Simulation summary

When niocalite Ca₇NbSi₄O₁₇F is calculated with r²SCAN, the static ε_r is 11.

When monoclinic Sr₂Sc₂O₅ (strontium scandium oxide) (space group C2/m, no. 12) is calculated with r²SCAN, the static ε_r is 13.